Within TASK, a Si dangling bond (backed by three O) with added S near the interface of SiO2 on Si0.75Ge0.25(001) strained to Si (3.6 angstroms inside the SiO2 (amorphous) from interface 2) (remark: one site in one model; one charge is only metastable; a lower structure may be missing; the same calculation in HSE06 missed its lab check) is found to have a thermodynamic charge-state transition energy (0/-1) from the valence band top of Si0.75Ge0.25 of -0.51 eV.

B on Si's site with added H near the interface of pseudomorphic Si0.75Ge0.25 on Si(001) (7.5 Å from interface 1 on the Si side) was studied in r²SCAN (remark: one site in one model; a metastable level in HSE06; the passivant doesn't stay bonded at the defect; the same calculation in HSE06 missed its lab check), where its thermodynamic charge-state transition energy (-1/-2) from the valence band top of Si0.75Ge0.25 equals 0.26 eV.

Within TASK, a near-interface Si vacancy, HfO2/SiO2 on (001) Si0.75Ge0.25 strained to the Si lattice (Si0.75Ge0.25 side of interface 4, 1.6 Å in, lower Si0.75Ge0.25 (001) face against SiO2, 4 Si first neighbours) (remark: one site in one model; includes a wider rearrangement of the stack; not converged with the cell's size; the same calculation in HSE06 missed its lab check) is found to have a thermodynamic charge-state transition energy (0/-1) from the valence band top of Si0.75Ge0.25 of 0.35 eV.